First-principles data

With HISS, we obtain for the (100) facet of ordered ZnSn₀.₅Si₀.₅As₂ (I4̄2m) (5.7 Å film) an ionization potential of 5.89 eV.
Calculations on the (101̄0) facet of ordered Pb₂CdSe₂.₅Te₀.₅ (P3̄m1) (7.4 Å film) with optB88-vdW yield an ionization potential of 4.90 eV.
With HISS, we obtain for the (112̄0) facet of YAgSe₂ (P3̄m1) (12.1 Å film) an ionization potential of 6.17 eV.
Calculations on the (112̄0) facet of BaNiF₆ (R3̄m) (3.7 Å film) with DFT-PBEsol yield an ionization potential of 8.03 eV.
Calculations on a (100)-cut slab of BaCdBiF (about 9 Å thick (on the ordered crystal's own axes), with P for the outermost Bi) with DFT-HSE06 yield an ionization potential of 2.65 eV.
With vdW-DF2, we obtain for the (100) surface of Ni5O8 (C2/m) (4.5 Å film) (remark: not the ground state) an ionization potential of 5.75 eV.
Calculations on a sheet of Na2PdCl6 (R-3) (4 layers) with r2SCAN+D3(BJ) yield an ionization potential of 8.08 eV.
With HSE06+D3(BJ), we obtain for an ultrathin sheet of AcFBrI (R3m) (3 layers) (remark: doubtful) an ionization potential of 7.13 eV.
With DFT-PBEsol, we obtain for the (110) facet of Rb₂KCoH₆ (Fm3̄m) (5.9 Å film) an ionization potential of 2.27 eV.
Calculations on the (100) facet of CuTa₂O₆ (Imm2) (8.5 Å film) with DFT-r2SCAN yield an ionization potential of 7.14 eV.
Calculations on the (010) facet of BiIn₃S₆ (P2₁/m) (7.7 Å film) with DFT-r2SCAN yield an ionization potential of 6.34 eV.
Calculations on the (010) surface of BaScAuSe3 (P21/m) (4.1 Å film) with HISS yield an ionization potential of 6.10 eV.
With HISS, we obtain for the (100) facet of Pd₃Zn₂O₈ (C2/m) (9.4 Å film) an ionization potential of 8.69 eV.
Calculations on the (100) surface of Sc5Ga2N7 (C2/m) (9.8 Å film) with DFT-r2SCAN yield an ionization potential of 5.09 eV.
Calculations on the (100) surface of CaCu2GeSe4 (I-42m) (15.2 Å film) with mTASK yield an ionization potential of 4.70 eV.
With WC, we obtain for the (010) surface of RbInP (C2/m) (10.4 Å film) an ionization potential of 2.67 eV.
With HISS, we obtain for O substituting for S in a sheet of Mo2SSe2Te (1 in 6) (remark: doubtful) an ionization potential of 5.93 eV.
Calculations on the (100) facet of Cs₂TeCl₄Br₂ (I4/mmm) (3.8 Å film) with DFT-PBEsol yield an ionization potential of 6.31 eV.
Calculations on the (101̄1) facet of Sr₂CN₂F₂ (P3̄m1) (9.6 Å film) with HISS yield an ionization potential of 5.79 eV.
Calculations on the (110) facet of wolframite-type MgMoO₄ (3.6 Å film) with DFT-HSE06 yield an ionization potential of 8.05 eV.
Calculations on a sheet of ZrSn4S2Se8 (Cm) (2 layers) with r2SCAN+D3(BJ) yield an ionization potential of 6.20 eV.
With DFT-PBEsol, we obtain for the (100) facet of KMoPO₅Cl (P4/nmm) (12.9 Å film) an ionization potential of 5.14 eV.
Calculations on an ultrathin sheet of InBr₃ (C2/m) (2 layers) with BEEF-vdW yield an ionization potential of 7.61 eV.
With r2SCAN+rVV10, we obtain for the (001) facet of NaCdAs (Pnma) (8.0 Å film) an ionization potential of 3.27 eV.
With DFT-PBEsol, we obtain for the (010) surface of TlInTiF6 (Cm) (12.1 Å film) an ionization potential of 6.56 eV.
With DFT-r2SCAN, we obtain for the (100) facet of Pb₂SnS₃ (Immm) (8.3 Å film) an ionization potential of 4.63 eV.
Calculations on a sheet of Pt2SSe3 (Cm) (1 layer) with r2SCAN+D3(BJ) (remark: doubtful) yield an ionization potential of 6.15 eV.
Calculations on the (001) facet of Li₄SeO₅ (C2/c) (3.9 Å film) with DFT (LDA) yield an ionization potential of 5.55 eV.
Calculations on the (112̄0) facet of ordered Al₀.₅Ga₀.₅N (P3m1) (7.9 Å film) with rSCAN yield an ionization potential of 5.93 eV.
Calculations on the (010) facet of Ba₂ZnNAs (P2₁/m) (4.1 Å film) with DFT-HSE06 yield an ionization potential of 2.59 eV.
Calculations on a sheet of Hf2Pt3S7Se3 (Cm) (2 layers) with rVV10 (remark: doubtful) yield an ionization potential of 5.56 eV.
With r2SCAN+D3(BJ), we obtain for the (001) surface of Sr2Sn (Pnma) (10.0 Å film) an ionization potential of 2.62 eV.